compound	space group	case	method	result
tetragonal MgZrCu	P4/nmm, tetragonal	-	DFT-PBEsol	average DOS within approximately ±0.2 eV of the Fermi level 0.458 states/eV per atom; VRH shear modulus G 42.28 GPa; isotropic Young's modulus in the Voigt–Reuss–Hill (VRH) scheme 106.1 GPa; elastic tensor component C11 116.0 GPa; elastic tensor component C12 52.10 GPa; elastic tensor component C13 52.27 GPa
RhPtCuAl3	Pmm2	on the lattice of NiPtCuAl3	DFT-PBEsol	average DOS within approximately ±0.2 eV of the Fermi level 0.515 states/eV per atom